At the r²SCAN+rVV10 level, Bi3TeSe6 (P2_1/m, no. 11) shows a density of 6.72 g/cm³.
At the r2SCAN meta-GGA level, CoZr4P (P4/mcc, no. 124) shows a density of 6.78 g/cm³.
At the r2SCAN meta-GGA level, CuYCaS3 (Cmcm, no. 63) (remark: elastically unstable) shows a density of 3.87 g/cm³.
According to r2SCAN meta-GGA, thorium diarsenide (ThAs2) (P4/nmm, no. 129) has a density of 8.73 g/cm³.
At the r2SCAN meta-GGA level, Cu2YSb2 (Cmcm, no. 63) shows a density of 7.42 g/cm³.
According to r2SCAN meta-GGA, MoLa2O6 (I-42m, no. 121) (remark: elastically unstable) has a density of 5.23 g/cm³.
According to r2SCAN meta-GGA, BaSbO2F (Cmcm) has a density of 5.52 g/cm³.
At the r2SCAN meta-GGA level, AuPt4La2As3 (P-4m2, no. 115) shows a density of 12.2 g/cm³.
According to r2SCAN meta-GGA, Cu3EuPb2Sr2O8 (P4/mmm, no. 123) has a density of 7.63 g/cm³.
At the r2SCAN meta-GGA level, ZnCa2SrF8 (P2/m, no. 10) (remark: elastically unstable) shows a density of 3.98 g/cm³.
According to r2SCAN meta-GGA, Al2Fe9Nb (P4/mmm, no. 123) has a density of 7.27 g/cm³.
According to r2SCAN meta-GGA, Ta3Ag2TeS6 (Amm2, no. 38) has a density of 7.61 g/cm³.